the AgIn3Sb2Se2(001) surface (P-4m2, #115) was studied in r²SCAN+rVV10, where its γ_surf equals 0.30 J/m^2.

Within r2SCAN meta-GGA, the BaGa2SiSe6(110) surface (P1, #1) is found to have a γ_surf of 0.39 J/m^2.

Within r2SCAN meta-GGA, the β-tin(101) surface is found to have a γ_surf of 0.46 J/m^2. Experimentally, Sn (I41/amd) has a mean surface energy of 0.68 J/m² (solid at melting point).

the B20 chromium monosilicide(201) surface was studied in r2SCAN meta-GGA, where its γ_surf equals 1.90 J/m^2.

Within r2SCAN meta-GGA, the Cu2CdSiTe2S2(001) surface (Fmm2, #42) (remark: may be polar) is found to have a γ_surf of 0.70 J/m^2.

Within r2SCAN meta-GGA, the (102) face of Ba-Pd-In-Sn compound BaPd2InSn (P4/nmm, #129) is found to have a γ_surf of 0.81 J/m^2.

The (010) face of MgZn2Te3 (magnesium zinc telluride) (Imm2, #44) was studied in r2SCAN meta-GGA, where its γ_surf equals 0.30 J/m^2.

Within r2SCAN meta-GGA, the (100) face of Y-Mn-Ga-Al compound YMn4Ga4Al4 (I4/mmm, #139) is found to have a γ_surf of 1.31 J/m^2.

Within r²SCAN+rVV10, the Pb2PoTe(21-34) surface (R-3m, #166) is found to have a γ_surf of 0.39 J/m^2.

the In2SiO5(101) surface (Pnnm, #58) was studied in r2SCAN meta-GGA, where its γ_surf equals 0.90 J/m^2.

The (211) face of Mg-Ni-In compound MgNiIn4 (I4/mcm, #140) (no spin) was studied in r²SCAN+rVV10, where its γ_surf equals 0.84 J/m^2.

The (331) surface of zinc-blende BePo (F-43m) was studied in r2SCAN meta-GGA (remark: may be polar), where its γ_surf equals 0.53 J/m^2.

The (321) surface of Hf4NiIr (I422) was studied in r2SCAN meta-GGA, where its γ_surf equals 2.09 J/m^2.

The (11-1) face of ScMo2O6 (scandium molybdenum oxide) (P21/c, #14) was studied in r2SCAN meta-GGA, where its γ_surf equals 0.93 J/m^2.

The (100) surface of Rb2S (Pnma) was studied in r²SCAN+rVV10, where its γ_surf equals 0.34 J/m^2.

Within r2SCAN meta-GGA, the (111) face of Hf4AlP (hafnium aluminum phosphide) (I422, #97) is found to have a γ_surf of 2.21 J/m^2.

The (01-15) surface of Mn4Co5Ga (R-3m) was studied in r2SCAN meta-GGA, where its γ_surf equals 2.18 J/m^2.

Within r2SCAN meta-GGA, the (10-13) face of Nb-Mn-Al compound Nb2Mn3Al (P63/mmc, #194) is found to have a γ_surf of 2.32 J/m^2.

Within r²SCAN+rVV10, the (21-30) face of CsSn6Te8 (cesium tin telluride) (P-3, #147) is found to have a γ_surf of 0.34 J/m^2.

The (011) face of La4Ga6O15 (lanthanum gallium oxide) (Ima2, #46) was studied in r2SCAN meta-GGA, where its γ_surf equals 1.21 J/m^2.

The (123) face of Sr-Mg-Ga compound Sr3Mg7Ga4 (Immm, #71) was studied in r2SCAN meta-GGA, where its γ_surf equals 0.72 J/m^2.

Within r2SCAN meta-GGA, the SrCaYBiO6(11-2) surface (P-1, #2) is found to have a γ_surf of 1.23 J/m^2.

The (111) face of Zr-Ir-Bi compound ZrIrBi (F-43m, #216) was studied in r2SCAN meta-GGA (remark: may be polar), where its γ_surf equals 1.59 J/m^2.

Within r2SCAN meta-GGA, the (110) face of Ca2La2O5 (calcium lanthanum oxide) (Cmce, #64) (remark: may be polar) is found to have a γ_surf of 1.11 J/m^2.